* β-Ga2O3 (C2/m) with V on 8.33% of the Ga sites (3.2×10²¹ cm⁻³), periodic array of neutral dopants, site beside 6 O, at the undoped r2SCAN lattice, no spin-orbit coupling: TASK on r²SCAN geometries (remark: not checked against measurements; other states lie between the host-like edges) calculated bandgap from the top of the filled bands to the bottom of the empty bands in the doped cell, on the sampled k-mesh 0.722 eV
* F-43m InSb host with nitrogen incorporated at 3.12% of the antimony lattice positions (4.5×10²⁰ cm⁻³), ordered doping with neutral centers, lattice parameters constrained to undoped r2SCAN+rVV10 values, excluding spin-orbit coupling: TASK on r²SCAN geometries (remark: not checked against measurements; the doped cell's gap is inverted; the doped cell is a semimetal) calculated bandgap from the top of the filled bands to the bottom of the empty bands in the doped cell, on the sampled k-mesh 0.000 eV
* Hf-substituted 2H-WS2 (P63/mmc, 4.17% of W replaced, N_Hf = 7.7×10²⁰ cm⁻³), bulk layered structure, periodically repeated neutral impurities, r2SCAN+rVV10 lattice of the pure host, spin-orbit coupling not included: TASK on r²SCAN+rVV10 geometries (remark: not checked against measurements; its carriers just fill a band of the ordered array, and might be free in a random alloy) calculated bandgap from the top of the filled bands to the bottom of the empty bands in the doped cell, on the sampled k-mesh 0.131 eV
* 4H-SiC (P63mc) with V on 1.56% of the Si sites (7.6×10²⁰ cm⁻³), periodic array of neutral dopants, site beside 4 C (quasi-cubic), at the undoped r2SCAN lattice, site symmetry m, no spin-orbit coupling: r²SCAN (remark: not checked against measurements; another form is close in energy, and other methods may prefer it; other states lie between the host-like edges) calculated bandgap from the top of the filled bands to the bottom of the empty bands in the doped cell, on the sampled k-mesh 0.588 eV
* GaN (P63mc) with Bi on 1.39% of the N sites (6.1×10²⁰ cm⁻³), periodic array of neutral dopants, at the undoped r2SCAN lattice, no spin-orbit coupling: r²SCAN (remark: not checked against measurements; other states lie between the host-like edges) calculated bandgap from the top of the filled bands to the bottom of the empty bands in the doped cell, on the sampled k-mesh 1.393 eV
* Zn2SnO4 (P4122) with 25% Mo substitution for Sn (3.1×10²¹ cm⁻³), periodically doped with neutral impurities, r2SCAN cell parameters from before doping, excluding SOC: TASK on r²SCAN geometries (remark: not checked against measurements; other states lie between the host-like edges) calculated bandgap from the top of the filled bands to the bottom of the empty bands in the doped cell, on the sampled k-mesh 0.550 eV
* MgZnO2:Sb (space group Pmc2₁) with Sb substituting 12.5% of Mg, [Sb_Mg] = 2.6×10²¹ cm⁻³, ordered alloy, charge-neutral dopants repeated periodically, cell at the pristine-host r2SCAN lattice, dopant site symmetry m (Cs), spin-orbit omitted: HSE06 on r²SCAN geometries (remark: not checked against measurements; the host is distorted throughout the cell; another form is close in energy, and other methods may prefer it) calculated bandgap from the top of the filled bands to the bottom of the empty bands in the doped cell, on the sampled k-mesh 1.016 eV
* InAlP2 (P-4m2) with Ge on 6.25% of the P sites (1.4×10²¹ cm⁻³), ordered alloy, periodic array of neutral dopants, at the undoped r2SCAN lattice, no spin-orbit coupling: HSE06 on r²SCAN geometries (remark: not checked against measurements; its carriers are neither clearly free nor bound) calculated bandgap from the top of the filled bands to the bottom of the empty bands in the doped cell, on the sampled k-mesh 0.167 eV